Computed values

compound & space group & functional & result & experiment \\
\hline
rutile PtO2 & P42/mnm & HSE06+D3 & calculated direct band gap 0.74 eV; density 11.95 g/cm3; E$_{compound}$ − E$_{competing}$ phases 16 meV/atom & PtO2 (P-3m1): density = 10.2 g/cm³ \\
Ba2Cd3Al & P63/mmc & r2SCAN+rVV10 & total magnetic moment per atom 0.00 μB per atom & - \\
Ca$_{2}$Ti$_{5}$O$_{12}$ & C2/m & r2SCAN & total magnetic moment per atom 0.00 μB per atom & - \\
YbBe$_{2}$ & Fd$\bar{3}$m & r2SCAN & shear modulus 57 GPa; tensile modulus 134 GPa & - \\
Mn6B2H & I4/mcm & r2SCAN & ΔH$_{f}$ -0.12 eV atom⁻¹ & - \\
B1 holmium nitride & - & PBE & ΔH$_{f}$ -1.72 eV atom⁻¹ & formation enthalpy = -356 kJ/mol (rock salt) \\
Ti4Rh5Sn6 & R-3m & r2SCAN & largest atomic magnetic moment 0.57 μ_B; J$_{s}$ 0.00 T; abs(P(E$_{F}$)) 0.0 %; E(lowest non-FM order) − E(FM) -0.6 meV per magnetic atom & - \\
Pr6Ni4O13 & Amm2 & r2SCAN+U & ΔH$_{f}$ -2.72 eV atom⁻¹ & - \\